We ran HSEsol on a (100)-oriented slab of Ga3 Y1 Zn1 (approximately 8 Å thick) and found that its WF is 4.31 eV.
We ran GGA-PBEsol on the Ba2 Ge6 Sr1 (100) surface (space group No. 71) (slab thickness = 9.3 Å) and found that its surface energy is 0.68 J/m².
We ran GGA-PBEsol on Ag1 Br3 Cl1 Cs2 Li1 (space group No. 99) and found that its cell volume per atom is 32.6 Å³/atom.
We ran HSE06 hybrid DFT on La4 Te7 (space group No. 35) and found that its density of states N(E) averaged over approximately E_F ± 0.4 eV is 0.126 states/eV per atom.
When a neutral Zn vacancy (V_Zn) in Ti1 Zn4 Zr1 (space group No. 216) (24-atom supercell) is calculated with GGA-PBEsol (remark: doubtful), the net spin magnetisation per cell is 8.263 Bohr magnetons.
We ran GGA-PBEsol on the Al1 Au1 Ca1 (100) surface (space group No. 129) (slab thickness = 19.3 Å) and found that its theoretical band-gap energy is 0.00 eV.
We ran HSE06 hybrid DFT on the (100) surface of Rh3CuGa4 (space group I4/mmm) (6.0 Å film) and found that its density of states N(E) averaged over approximately E_F ± 0.2 eV is 0.324 states/eV per atom.
We ran BLYP on Cs3H2F (space group Immm) and found that its lowest Γ-point phonon frequency excluding acoustic modes (imaginary reported as negative) is 35.39 cm⁻¹.
When platinum triiodide (space group No. 15) is calculated with r2SCAN meta-GGA, the average distance from I to its 2 nearest neighbors is 2.765 Å.
When Br2 K2 O1 Rb2 (space group No. 139) is calculated with r2SCAN meta-GGA (remark: doubtful), the reciprocal of the direction-averaged inverse hole effective mass is 1.661 m_e.
We ran HSE06 hybrid DFT on the Cd1 Hg1 Te5 Zn3 (010) surface (space group No. 8) (slab thickness = 4.4 Å) and found that its electron affinity (EA) is 3.04 eV.
When a substitutional Ag impurity at the Cu site (Ag_Cu) (site 3 of 3) in Cu6 Pd1 (space group No. 166) (1 out of 24) is calculated with HSE06 hybrid DFT, the ΔE_sub is 0.18 eV.
When ZrRh2 (space group Pnma) is calculated with HSE06 hybrid DFT, the theoretical band-gap energy is 0.00 eV.
We ran HSE06 hybrid DFT on Sn substituting for Al in Cs2LiAlCl6 (space group P-3m1) (25% Sn) and found that its a is 7.364 Å, its lattice constant c is 6.183 Å, its mean dopant–neighbour distance over the 6 closest atoms is 2.604 Å and its per-atom volume change ΔV/V_0 is 2.615 %.
We ran r2SCAN meta-GGA on the Pd3 Ta1 (10-11) surface (space group No. 194) (slab thickness = 13.2 Å) and found that its theoretical band-gap energy is 0.00 eV.
When Ag2HgGeS4 (space group Cm) is calculated with r2SCAN meta-GGA, the a is 24.69 Å, the b-axis lattice constant is 7.964 Å and the lattice constant c is 7.964 Å.
When a neutral Te vacancy (V_Te) in Br3 Hg2 Te1 (space group No. 14) (24-atom cell, chemical potentials of the pure elements) is calculated with rVV10, the ΔE_f is 1.29 eV.
We ran r2SCAN meta-GGA on a substitutional Ga impurity at the In site (Ga_In) in In1 Sn1 (space group No. 187) (1 out of 18) and found that its mean dopant–neighbour distance over the 12 closest atoms is 3.279 Å and its per-atom volume change ΔV/V_0 is -0.588 %.
We ran r2SCAN meta-GGA on a neutral Al vacancy (V_Al) (next to 9 Al and 3 Cu) in Al2 Cu1 Ti1 (space group No. 1) (36-atom supercell) and found that its density of states N(E) averaged over approximately E_F ± 0.4 eV is 0.662 states/eV per atom.
When a substitutional Cu impurity at the Cd site (Cu_Cd) in Cd2 Mg2 Se3 Te1 (space group No. 5) (8.33% Cu substitution) is calculated with RS-DDH, the theoretical largest spacing between adjacent energy levels near the Fermi level is 1.370 eV, the net spin magnetisation per cell is 1 Bohr magnetons and the largest local spin magnetic moment μ_spin is 0.360 Bohr magnetons.
We ran DFT-LDA on the Bi1 O6 Pb2 Sc1 (010) surface (space group No. 14) (slab thickness = 11.7 Å) and found that its theoretical band-gap energy is 1.16 eV.
When a neutral Cr self-interstitial (Cr_i) in Cr1 O6 Os1 Tl1 (space group No. 149) (27-atom supercell) is calculated with PBEsol+SOC (remark: doubtful: the moment doesn't fit the electron count, so bands are partly filled on this k-mesh), the net spin magnetisation per cell is 8.878 Bohr magnetons, the largest local spin magnetic moment μ_spin is 2.593 Bohr magnetons and the maximum absolute local orbital moment is 0.083 Bohr magnetons.
We ran r2SCAN meta-GGA on RhNi2Al3 (space group P4/mmm) and found that its density of states N(E) averaged over approximately E_F ± 0.2 eV is 0.362 states/eV per atom.
We ran r2SCAN+rVV10 on Au2 Pd3 Sr1 (space group No. 191) and found that its density of states N(E) averaged over approximately E_F ± 0.4 eV is 0.528 states/eV per atom.